Relaxed structures from a DFT study of the gas-phase protolysis Nb((CH3)3CN)(N(CH3)2)3 + (CH3)3CNH2 → Nb((CH3)3CNH)((CH3)3CN)(N(CH3)2)2 + HN(CH3)2

They can include metastable forms and fragments. Learned potentials proposed many of the starting structures.

A free molecule (12 C, 31 H, 4 N and 1 Nb atoms, singlet), relaxed in ωB97X-D3(BJ):
48
pbc="F F F"
Nb -0.645 -0.556 0.052
C 2.978 -0.094 1.417
H 3.391 -1.117 1.42
H 2.827 0.206 0.368
H 3.724 0.577 1.873
C 1.64 -0.053 2.171
C 1.069 1.369 2.135
H 0.881 1.69 1.098
H 0.116 1.417 2.684
H 1.772 2.087 2.588
C 1.848 -0.486 3.629
H 2.564 0.175 4.144
H 0.892 -0.461 4.175
H 2.244 -1.515 3.676
N 0.669 -0.949 1.533
H 0.942 -1.919 1.658
C 1.896 0.139 -2.873
H 2.451 0.653 -3.674
H 2.592 -0.082 -2.049
H 1.52 -0.818 -3.268
C 0.731 1.003 -2.369
C 1.263 2.331 -1.81
H 1.989 2.146 -1.004
H 1.763 2.918 -2.598
H 0.437 2.932 -1.398
C -0.256 1.275 -3.516
H -1.099 1.886 -3.159
H -0.661 0.326 -3.902
H 0.237 1.809 -4.345
N 0.035 0.289 -1.326
C -1.266 -2.868 -1.953
H -2.28 -2.935 -2.392
H -0.644 -2.247 -2.61
H -0.843 -3.891 -1.936
N -1.301 -2.296 -0.623
C -2.125 -3.058 0.3
H -1.736 -4.085 0.436
H -3.174 -3.132 -0.045
H -2.138 -2.585 1.298
C -2.696 0.293 2.024
H -2.214 -0.592 2.47
H -3.78 0.084 1.934
H -2.575 1.122 2.751
N -2.094 0.623 0.745
C -2.627 1.846 0.182
H -2.154 2.052 -0.787
H -2.444 2.71 0.851
H -3.722 1.778 0.025

The products' complex (14 C, 38 H, 5 N and 1 Nb atoms, singlet), relaxed in ωB97X-D3(BJ):
58
pbc="F F F"
Nb -0.534 -0.246 0.068
C -0.248 1.481 -3.635
H -0.962 2.21 -3.221
H 0.273 1.954 -4.485
H -0.821 0.62 -4.011
C 0.748 1.021 -2.558
C 1.732 0.013 -3.172
H 2.427 -0.361 -2.406
H 1.187 -0.844 -3.597
H 2.318 0.48 -3.98
C 1.533 2.227 -2.015
H 2.127 2.709 -2.808
H 0.846 2.985 -1.604
H 2.216 1.902 -1.215
N 0.027 0.393 -1.477
C -1.038 2.455 2.252
H -0.352 1.923 2.925
H -0.972 3.539 2.456
H -2.06 2.123 2.482
N -0.743 2.137 0.849
C -1.67 2.85 -0.039
H -1.44 2.601 -1.081
H -1.622 3.945 0.107
H -2.691 2.504 0.169
C -3.471 -0.053 -0.915
H -4.099 -0.964 -0.989
H -4.167 0.81 -0.827
H -2.918 0.053 -1.86
N -2.55 -0.123 0.194
C -3.207 -0.233 1.474
H -3.856 0.642 1.694
H -2.467 -0.303 2.29
H -3.851 -1.134 1.54
C -1.181 -3.04 0.672
H -1.478 -2.48 1.574
H -2.105 -3.402 0.182
H -0.612 -3.925 1.019
N -0.396 -2.211 -0.222
C 0.16 -2.968 -1.319
H 0.861 -3.748 -0.959
H -0.631 -3.483 -1.901
H 0.706 -2.303 -1.998
C 2.93 -0.961 0.625
H 3.867 -1.511 0.817
H 3.185 0.045 0.257
H 2.378 -1.484 -0.17
C 2.061 -0.866 1.89
C 1.73 -2.28 2.381
H 2.648 -2.824 2.66
H 1.223 -2.845 1.589
H 1.067 -2.236 3.259
C 2.839 -0.125 2.987
H 2.233 -0.049 3.905
H 3.775 -0.65 3.237
H 3.103 0.895 2.658
N 0.822 -0.115 1.609
H 0.201 2.441 0.632
H 0.922 0.806 2.009

The reactants' complex (14 C, 38 H, 5 N and 1 Nb atoms, singlet), relaxed in ωB97X-D3(BJ):
58
pbc="F F F"
Nb 0.319 -0.329 0.617
C 0.852 0.752 -3.306
H 1.47 1.093 -4.153
H -0.069 1.354 -3.284
H 0.571 -0.298 -3.484
C 1.615 0.885 -1.98
C 2.884 0.019 -2.008
H 2.619 -1.039 -2.157
H 3.415 0.102 -1.048
H 3.562 0.33 -2.82
C 1.989 2.355 -1.736
H 1.083 2.979 -1.689
H 2.634 2.739 -2.543
H 2.527 2.454 -0.781
N 0.769 0.43 -0.901
C -0.743 -3.05 1.259
H -1.759 -3.451 1.053
H -0.797 -2.474 2.201
H -0.09 -3.923 1.466
N -0.241 -2.232 0.18
C -0.171 -2.949 -1.071
H 0.196 -2.287 -1.868
H 0.514 -3.82 -1.011
H -1.162 -3.343 -1.382
C 2.728 -2.195 1.171
H 2.046 -2.901 0.679
H 3.587 -2.023 0.489
H 3.134 -2.681 2.081
N 2.042 -0.96 1.5
C 2.962 -0.056 2.168
H 2.457 0.877 2.448
H 3.378 -0.517 3.087
H 3.827 0.205 1.522
C -0.305 0.777 3.316
H 0.465 1.044 4.068
H -0.441 -0.318 3.389
H -1.254 1.256 3.643
N 0.08 1.161 1.978
C 0.247 2.588 1.839
H -0.681 3.144 2.093
H 1.043 2.977 2.509
H 0.522 2.841 0.807
C -4.38 0.484 -0.147
H -4.593 1.063 0.767
H -4.744 -0.546 0.004
H -4.958 0.929 -0.972
C -2.879 0.493 -0.467
C -2.383 1.929 -0.644
H -1.307 1.933 -0.869
H -2.925 2.418 -1.468
H -2.549 2.519 0.272
C -2.596 -0.34 -1.717
H -1.522 -0.334 -1.943
H -3.145 0.07 -2.579
H -2.915 -1.385 -1.574
N -2.126 -0.115 0.668
H -2.48 -1.056 0.818
H -2.323 0.42 1.51
